We ran HISS on V_O defect in the interface region of a-Al2O3 on a-In3GaZn2O8 (0.6 Å into the amorphous In3GaZn2O8 from interface 2, total charge 0, reaction: the O vacancy + H2 → 2 H on its cations) (remark: one path at one site in one model; an end point may not be fully relaxed; the path dips below its end; the products have a lower arrangement; not checked against measurements) and found that its final-state energy on the reaction path, measured from the unreacted neutral site and isolated H2 is -0.01 eV. When an O vacancy in the near-interface region of amorphous Al2O3 on a single MoS2 layer (1.5 Å into the amorphous Al2O3 from interface 1, total charge 0, reaction: the O vacancy + H2 → 2 H on its cations) is calculated with r2SCAN+rVV10 (remark: one path at one site in one model; an end point may not be fully relaxed; may include a change elsewhere in the stack; not checked against measurements), the final-state energy on the reaction path, measured from the unreacted neutral site and isolated H2 is -0.77 eV. When an O vacancy near the interface of nitrided SiO2 on Si(001) (0.2 Å into the amorphous SiO2 from interface 1, total charge 0, reaction: Si-Si + H2 → Si-H + H-Si) is calculated with HISS (remark: one path at one site in one model; an end point may not be fully relaxed; not checked against measurements), the final-state energy on the reaction path, measured from the unreacted neutral site and isolated H2 is 0.17 eV. When intact Hf–O bond near the amorphous HfO2/amorphous In2O3 interface (2.0 Å into the amorphous HfO2 from interface 1, total charge 0, reaction: Hf-O + H2 → Hf-H + H-O) is calculated with RPBE (remark: one path at one site in one model; an end point may not be fully relaxed; the path dips below its end; the products have a lower arrangement; not checked against measurements), the final-state energy on the reaction path, measured from the unreacted neutral site and isolated H2 is 2.00 eV. We ran r2SCAN+rVV10 on an oxygen vacancy (V_O) in the vicinity of the β-Ga2O3(-201)/amorphous Al2O3 interface (3.1 Å into the amorphous Al2O3 from interface 1, total charge 0, reaction: the O vacancy + H2 → 2 H on its cations) (remark: one path at one site in one model; not checked against measurements) and found that its final-state energy on the reaction path, measured from the unreacted neutral site and isolated H2 is -0.90 eV. When V_O defect in the interface region of a-SiO2 on a-InGaZnO4 (3.1 Å into the amorphous InGaZnO4 from interface 2, total charge 0, reaction: the O vacancy + H2 → 2 H on its cations) is calculated with RPBE (remark: one path at one site in one model; an end point may not be fully relaxed; the path dips below its end; not checked against measurements), the final-state energy on the reaction path, measured from the unreacted neutral site and isolated H2 is 0.87 eV.